Calculated properties

## clean (110) surface of RuAl, Cr atom (in C5CrO5; bonded to 5 C and O, and to 2 Al of the surface) of reacted Cr(CO)6 (split into C5CrO5 (on Al and Ru) and CO (on Al and Ru)), coverage 1.00 per nm²
r2SCAN ΔSCF on r2SCAN+rVV10 geometries results
remark: its lab check passed, but had no case like this; its calibration, in a metal, may not carry over; other products may be lower; less sure for a transition metal in a compound
Cr 2p3/2 core-level binding energy relative to E_F (calibrated against one experimental peak): 573.79 eV

## clean (100) surface of silicon with p(2×2) ordering of buckled dimers, Cr atom (bonded to 6 C) of intact adsorbed Cr(CO)6, coverage 0.85 per nm²
r2SCAN ΔSCF on r2SCAN+rVV10 geometries results
remark: its lab check passed, but had no case like this; its calibration, in a metal, may not carry over; less sure, as electrons probably drifted into a level that the hole pulls down; less sure for a transition metal in a compound
Cr 2p3/2 binding energy (referenced to the vacuum level of the adsorbate-free surface, calibrated to one measured line): 580.14 eV